First-principles data

Ba₃O₇Ti₂ (space group I4/mmm) was studied in AM05, where its calculated band gap equals 1.97 eV.